Calculated properties

- K3TlF4 (space group Amm2, #38): r2SCAN field gradient Vzz (Tl) -3.50 ×10²¹ V/m², field gradient's asymmetry (Tl) 0.32